## YRhAg2 in I4/mmm
r²SCAN results
electric field gradient V$_{zz}$ at Y: 0.34 ×10²¹ V/m²
η$_{Q}$(Y): 0.00
electric field gradient V$_{zz}$ at Rh: -15.8 ×10²¹ V/m²
η$_{Q}$(Rh): 0.00
electric field gradient V$_{zz}$ at Ag: 1.59 ×10²¹ V/m²
η$_{Q}$(Ag): 0.00

## rhombohedral CdCoF$_{6}$ in R$\bar{3}$
r²SCAN+U results
electric field gradient V$_{zz}$ at Cd: -0.50 ×10²¹ V/m²
η$_{Q}$(Cd): 0.00
electric field gradient V$_{zz}$ at Co: 14.4 ×10²¹ V/m²
η$_{Q}$(Co): 0.00
modulus of the cobalt nuclear quadrupole coupling e²Qq/h: 146 MHz
maximum cobalt nuclear quadrupole resonance (NQR) frequency: 31.3 MHz

## trigonal RbInZrF$_{6}$ in P$\bar{3}$1c
r²SCAN results
electric field gradient V$_{zz}$ at F: 2.55 ×10²¹ V/m²
η$_{Q}$(F): 0.73

## orthorhombic SrYGa$_{3}$O$_{7}$ in Cmm2
r²SCAN results
electric field gradient V$_{zz}$ at Sr: -8.89 ×10²¹ V/m²
η$_{Q}$(Sr): 0.65
modulus of the strontium nuclear quadrupole coupling e²Qq/h: 65.5 MHz
maximum strontium nuclear quadrupole resonance (NQR) frequency: 10.5 MHz
electric field gradient V$_{zz}$ at Y: -12.7 ×10²¹ V/m²
η$_{Q}$(Y): 0.25

## tetragonal Cs$_{2}$TlZrOF$_{5}$ in I4mm
r²SCAN results
electric field gradient V$_{zz}$ at Zr: -11.8 ×10²¹ V/m²
η$_{Q}$(Zr): 0.00
modulus of the zirconium nuclear quadrupole coupling e²Qq/h: 50.1 MHz
maximum zirconium nuclear quadrupole resonance (NQR) frequency: 15.0 MHz
electric field gradient V$_{zz}$ at O: -2.59 ×10²¹ V/m²
η$_{Q}$(O): 0.00

## orthorhombic Hf$_{5}$Co$_{2}$In$_{4}$ in Pbam
r²SCAN results
electric field gradient V$_{zz}$ at Co: 4.89 ×10²¹ V/m²
η$_{Q}$(Co): 0.32
modulus of the cobalt nuclear quadrupole coupling e²Qq/h: 49.7 MHz
maximum cobalt nuclear quadrupole resonance (NQR) frequency: 10.5 MHz

## Sr2Pt4Sn3As in P-4m2
r²SCAN results
electric field gradient V$_{zz}$ at Sr: -0.91 ×10²¹ V/m²
η$_{Q}$(Sr): 0.22
modulus of the strontium nuclear quadrupole coupling e²Qq/h: 6.72 MHz
maximum strontium nuclear quadrupole resonance (NQR) frequency: 1.12 MHz
electric field gradient V$_{zz}$ at As: -8.63 ×10²¹ V/m²
η$_{Q}$(As): 0.00

## monoclinic Cu$_{3}$ReCl$_{2}$F$_{6}$ in C2/m
r²SCAN+rVV10 results
electric field gradient V$_{zz}$ at Re: -13.5 ×10²¹ V/m²
η$_{Q}$(Re): 0.72
modulus of the rhenium nuclear quadrupole coupling e²Qq/h: 634 MHz
maximum rhenium nuclear quadrupole resonance (NQR) frequency: 176 MHz
electric field gradient V$_{zz}$ at Cl: -9.39 ×10²¹ V/m²
η$_{Q}$(Cl): 0.52